First-principles data

According to r²SCAN, PbMnWO6 [P312, No. 149] (++−− spin pattern) has a maximum atom-resolved spin moment of 2.813 μ_B and a ΔE vs. the calculation with initially parallel spins of -0.942 meV per Mn atom.
According to PBEsol, Ag4In3Sn3 [P2/c, No. 13] has an atomic volume of 23.1 A^3/atom.
At the r2SCANh level, LaNa3Te3 [R-3, No. 148] shows a theoretical minimum direct band gap of 3.321 eV and an optical transition energy (median) of 5.529 eV.
At the PBEsol level, WHfSi3C5 [P3m1, No. 156] shows an E_f of 0.11 eV/atom.
At the PBEsol+SOC level, H4CoO2Br2 [C2/m, No. 12] shows a maximum atom-resolved spin moment of 2.480 μ_B and a maximum absolute site-resolved orbital moment m_orb of 0.197 μ_B.
According to PET-OMat-S (machine-learned potential), WNi4Al3 [I4/mmm] (remark: without LO-TO splitting) has a top zone-centre optical mode of 349 cm⁻¹.
According to PBEsol, Ge3Si4 [R-3m, No. 166] has an E_f of 0.30 eV/atom.
At the r²SCAN level, B8 beryllium selenide (under 6 GPa pressure) shows a harmonic average of the effective mass of holes over crystal directions of 0.397 m₀.
According to PET-MAD-S 1.6+D3(BJ) (machine-learned potential), β-indium(II) selenide (uniaxial [0001] strain of -2%) has a min. optical phonon freq. at Γ (imag. as negative) of 20.21 cm⁻¹.
According to LDA, TlPbIBr2 [Cmc21, No. 36] (remark: doubtful: it includes the strain energy of another functional's geometry) has an E_f of -0.98 eV/atom.
According to LDA, HgZn3S4 [P-43m, No. 215] (P-42m ordering) (remark: doubtful: it includes the strain energy of another functional's geometry) has an E − E(P-43m ordering) of 0.026 meV atom⁻¹.
At the r²SCAN level, Zr5TaGe4 [P4/m, No. 83] (ε_biax = -2% in the (001) plane) shows an atomic volume of 18.5 A^3/atom.